DFT results

Y3ScO6 [R-3] by hybrid DFT (HSE06) => calculated band gap 6.2 eV
Ge7Si6C [R3m], 8 GPa by DFT-PBEsol => mean atomic volume 18 Å3/atom